Calculated properties

With r²SCAN, we obtain for an N vacancy with added O near the interface of SiO2 on Si3N4 (model 2) (distance from interface 1 into the amorphous Si₃N₄: 0.0 Å) (remark: one site in one model; not checked against measurements) a binding energy (positive if bound) relative to a free O atom (charge 0 before and after) of 7.67 eV, a binding energy (positive if bound) relative to a free O atom (charge -1 before and after) of 7.56 eV, a binding energy (positive if bound) relative to a free O atom (Fermi level at mid-gap of amorphous Si3N4) of 7.67 eV and a binding energy (positive if bound) relative to a free O atom (Fermi level at the CBM of amorphous Si3N4) of 7.56 eV.